We ran LDA on the (0001) surface of CaO (space group P63/mmc) (9.5 Å film) and found that its calculated bandgap energy is 3.12 eV. Measurements on bulk CaO (Fm-3m) find a band gap of 7.03 eV. When a neutral vacancy on the Zr sublattice in hexagonal Zr2BTe (space group P6_3/mmc) (32-atom cell, chemical potentials of the pure elements) is calculated with MS-PBEl (remark: doubtful: it includes the strain energy of another functional's geometry), the ΔEf is 5.30 eV.